Simulation summary

formula & symmetry & system & functional & theoretical smallest valence-to-conduction band gap at the same k-point [eV] & measured \\
\hline
InGaZnO4 & R3m & -2% uniaxial strain along [0001] & PBEsol0 & 3.704 & unstrained InGaZnO4 (R-3m): band gap 3.5 eV (single crystal) \\